With r²SCAN+rVV10 with HSE06 band edges, we obtain for hexagonal MoN(11-20) deposited on cubic K2Te(111) (remark: this method failed a lab check: a barrier's change between two metals on one substrate) an electron barrier of 0.473 eV and a hole barrier of 2.31 eV.

With r²SCAN+rVV10 with HSE06 band edges, we obtain for cubic Cu(100) deposited on rhombohedral KYS2(10-11) (remark: this method failed a lab check: a barrier's change between two metals on one substrate) an electron barrier of 0.706 eV and a hole barrier of 2.55 eV.

Calculations on tetragonal MgF2(100) with a cubic LaTe(100) overlayer with r²SCAN+rVV10 (remark: this method failed a lab check: work of separation) yield a work of separation of 0.677 J/m².

With r²SCAN, we obtain for SiO2/HfO2 (amorphous, oxide dipole layer with Al/Nb = 50/50) (remark: a learned potential made the glass) an added thickness of 2.68 Å and an energy per cation from its crystalline oxide of 0.207 eV.

Calculations on monoclinic GdTaO4(001) on top of cubic SiGe(110) with r²SCAN+rVV10 with HSE06 band edges (remark: 4f levels left out) yield a valence offset (film less substrate) of -4.16 eV and a conduction offset (film less substrate) of 0.431 eV.

With HSE06 + spin-orbit coupling, we obtain for In0.1875Al0.8125As0.8125Sb0.1875/Al0.25Ga0.75As on GaAs(001) an electron barrier from the first layer into the second of 0.109 eV, a hole barrier from the first layer into the second of 0.0789 eV, a calculated first layer's gap of 1.44 eV and a calculated second layer's gap of 1.62 eV.

Calculations on cubic Pd(111) deposited on orthorhombic Sr2SnS4(010) with r²SCAN+rVV10 with HSE06 band edges (remark: this method failed a lab check: a barrier's change between two metals on one substrate) yield an electron barrier of 1.28 eV and a hole barrier of 2.31 eV.

Calculations on Cmcm ZrGe2(010) on Fm-3m SnF3(100) with r²SCAN+rVV10 yield a shortest distance across of 1.96 Å and an interface dipole of -2.11 eV.

With r²SCAN+rVV10, we obtain for tetragonal Ca2ZnN2(110) with a tetragonal TaTe4(110) overlayer (remark: this method failed a lab check: work of separation) a work of separation of 0.533 J/m².

With r²SCAN+rVV10 with HSE06 band edges, we obtain for cubic AlP(100) on top of tetragonal ZrO2(100), coincidence cell 2 a valence offset (film less substrate) of 3.26 eV and a conduction offset (film less substrate) of -0.165 eV.

Calculations on BaCu2Ge (Pmmn, no. 59) with r²SCAN yield a shear modulus of 23 GPa and a Young's modulus of 61 GPa.

With r²SCAN+rVV10, we obtain for hexagonal MoS2(0001) with a tetragonal TaNi2(001) overlayer (remark: this method failed a lab check: work of separation) a work of separation of 1.44 J/m².

With an optimally tuned hybrid (PBE-based), we obtain for Aurivillius-phase SrBi2Nb2O9 (Cmc21, no. 36) a tuned share of exact exchange at short range of 23.3 % and a spread of the Wannier function that it's tuned on of 1.30 Å².

Calculations on Cu(001) on Si-ended La2SiO5(010) (X1 oxyorthosilicate structure) with r²SCAN+rVV10 with HSE06 band edges yield an electron barrier of 2.18 eV.

Calculations on AlCa/Al2O3 with r²SCAN (remark: a learned potential made the glass) yield a work function of the parted electrode of 2.70 eV and a unrelaxed work of separation of 2.18 J/m².

Calculations on hexagonal MoSe2(0001) with a rhombohedral RbTmO2(0001) overlayer with r²SCAN+rVV10 yield a work of separation of 0.327 J/m², a shortest distance across of 3.73 Å and an interface dipole of -2.92 eV.

Calculations on the interface between Cu3Au(111) and TaN-terminated Ta2N(−12−11) with r²SCAN+rVV10 yield a work of separation of 3.14 J/m², a work of adhesion (at most twice the metal's surface energy) of 3.14 J/m², a contact angle of 21.8 degrees and a spacing of 2.14 Å.

Calculations on F-43m InSb(110) on I41/amd CaCrO4(100) with r²SCAN+rVV10 with HSE06 band edges yield a valence offset (film less substrate) of 3.48 eV and a conduction offset (film less substrate) of 0.00433 eV.

Calculations on hexagonal YSi2(10-11) with a cubic Ag(111) overlayer with r²SCAN+rVV10 yield a work of separation of 1.66 J/m², a shortest distance across of 2.46 Å and a contact potential of 0.486 eV.

With r²SCAN+rVV10, we obtain for Cmcm YSi(111) on R-3m Pt3Te4(0001) a work of separation of 1.20 J/m², a shortest distance across of 2.58 Å and a contact potential of -1.11 eV.

With r²SCAN, we obtain for Zr4MoZn3 (P4/mmm, no. 123) a net moment of 0.00 μB per atom.

Calculations on cubic PbSe(111) with a hexagonal ZrNi3(10-10) overlayer, coincidence cell 2 with r²SCAN+rVV10 yield a shortest distance across of 2.34 Å and an interface dipole of 0.374 eV.

Calculations on hexagonal WSe2(0001) on top of tetragonal PrSF(001) with r²SCAN+rVV10 with HSE06 band edges (remark: 4f levels left out) yield a valence offset (film less substrate) of 1.75 eV and a conduction offset (film less substrate) of 1.09 eV.

Calculations on monoclinic Cu2SiS3(010) with a cubic PtIn2(110) overlayer, coincidence cell 2 with r²SCAN+rVV10 yield a shortest distance across of 2.37 Å and an interface dipole of -0.491 eV.

With r²SCAN+rVV10, we obtain for Fm-3m Cs2SnCl6(110) on I-42d CuInSe2(110) a work of separation of 0.130 J/m², a shortest distance across of 2.91 Å and an interface dipole of -0.369 eV.

Calculations on tetragonal Cu2ZnGeSe4(001) with a cubic TiIr3(100) overlayer with r²SCAN+rVV10 (remark: this method failed a lab check: work of separation) yield a work of separation of 2.95 J/m².

Calculations on cubic SrO(100) on top of 4H SiC(11-20) with r²SCAN+rVV10 with HSE06 band edges yield a valence offset (film less substrate) of -3.70 eV and a conduction offset (film less substrate) of -2.07 eV.

With r²SCAN+rVV10, we obtain for hexagonal ZnS(0001)A [4H polytype] with a cubic Ag(111) overlayer a shortest distance across of 2.45 Å and an interface dipole of -0.488 eV.

With r²SCAN+rVV10 with HSE06 band edges, we obtain for orthorhombic SrCO3(001) on top of rhombohedral Ba3Nb2O8(0001) a valence offset (film less substrate) of -0.0190 eV and a conduction offset (film less substrate) of 0.193 eV.

Calculations on tetragonal Ba2SnO4(001) with a cubic Ca(100) overlayer with r²SCAN+rVV10 (remark: this method failed a lab check: work of separation) yield a work of separation of 0.630 J/m².

With r²SCAN+rVV10, we obtain for hexagonal WC(10-10) with a tetragonal NbRu(101) overlayer, coincidence cell 2 a work of separation of 5.14 J/m², a shortest distance across of 2.00 Å and a contact potential of -1.06 eV.

Calculations on cubic MgO(100) with a tetragonal TiAl3(001) overlayer with r²SCAN+rVV10 yield a shortest distance across of 1.99 Å and an interface dipole of 2.01 eV.